DFT results

Calculations on CuMgO4Zn2 in No. 25 with rVV10 (remark: without LO-TO splitting) yield a highest zone-center phonon frequency of 586 cm-1. Calculations on gallium tantalate in No. 12 with PBEsol yield a shear modulus (Hill average) of 66.47 GPa, a Young's modulus (Hill average) of 178.5 GPa, a highest zone-centre vibration of the computed cell of 921.6 cm⁻¹, a Poisson's ratio (Hill average) of 0.342, a longitudinal speed of sound in a polycrystal of 6.299 km/s and a transverse speed of sound in a polycrystal of 3.084 km/s. Calculations on HfTi4Mn in C2/m (-3.6% biaxial strain in the (001) plane, other dimensions held) with MACE-MPA-0 (machine-learned potential) yield an energy relative to the unstrained cell of 47.36 meV/atom and a mean in-plane stress, positive in tension of -13.68 GPa. Calculations on Al2CdSeTe3 in No. 1 with EV93 yield a mean electronic relative permittivity of 6.787 and a long-wavelength refractive index (mean over directions) of 2.605. With MACE-MPA-0 (machine-learned potential), we obtain for AuNb2Ta2 in No. 12 a shear modulus (Hill average) of 52.58 GPa, a Young's modulus (Hill average) of 143.5 GPa, a highest zone-centre vibration of the computed cell of 166.0 cm⁻¹, an energy of mixing from Ta4Au and Nb4Au in the I4/m structure of -2.315 meV/atom, a Poisson's ratio (Hill average) of 0.365 and a longitudinal speed of sound in a polycrystal of 4.243 km/s. With WC, we obtain for Ba2CaO8Sr in No. 71 a volume of 14.6 Å³/atom. Calculations on AgCuTiZr in No. 99 with rev-vdW-DF2 (remark: doubtful: it includes the strain energy of another functional's geometry) yield an energy of mixing from Ti2AgCu and Zr2AgCu in the P4mm structure of 14.22 meV/atom. With r2SCAN, we obtain for AgAl2AuTi2 in No. 187 a resistivity times mean free path, ρλ (along c) of 5.339 10⁻¹⁶ Ω m². Calculations on Be5HgS3Se3 in No. 156 with HSE06 yield a lowest optical phonon at the zone centre (negative if imaginary) of 32.43 cm⁻¹. With N12-SX, we obtain for Al4N3P in No. 215 (ε_biax = +2.25% in the (001) plane, all other strains zero) a theoretical band gap of 0.54 eV. With vdW-DF, we obtain for MgSc2Se in No. 166 a volume of 24.1 Å³/atom. With PBEsol, we obtain for half-Heusler GeHfPt in No. 216 (ε_biax = +0.8% in the (111) plane) a theoretical smallest direct gap of 1.101 eV. With N12, we obtain for IrPd in No. 123 a volume of 14.4 Å³/atom. Calculations on CoCuPt in No. 129 with MACE-MPA-0 (machine-learned potential) (remark: without LO-TO splitting) yield a highest zone-center phonon frequency of 221 cm-1. With PBEsol, we obtain for Cs4SeTe in No. 166 a volume of 52.1 Å³/atom. With MACE-MPA-0+D3(BJ) (machine-learned potential), we obtain for Na7LiS4 in Pm a formation energy of -1.20 eV/atom. Calculations on Al3AsP2 in No. 156 (+1.5% axial strain in the [1-100] direction) with PBEsol yield an energy relative to the unstrained cell of 1.682 meV/atom and a uniaxial stress, positive in tension of 1.751 GPa. With HSE06, we obtain for Nb6WZn in I4/mmm a density of states within about 0.2 eV of the Fermi level of 0.881 states/eV per atom. Calculations on AuPdZr4 in No. 65 with EAM (force field) yield a lowest optical phonon at the zone centre (negative if imaginary) of 46.53 cm⁻¹. Calculations on Ge3Sn in No. 31 with GFN1-xTB (tight binding) yield a volume of 26.0 Å³/atom. Calculations on Cu3Ta4 in No. 191 with HSEsol yield a density of states within about 0.4 eV of the Fermi level of 0.585 states/eV per atom. Calculations on AsBaCa2P in No. 99 with HSE06 yield a theoretical band gap of 2.34 eV. With PBEsol, we obtain for SnGeSe4 in P-42c a mean electron effective mass of 0.11 m_e. Calculations on L12 Pt3Ti in Pm-3m with r2SCAN yield a formation energy of -0.92 eV/atom.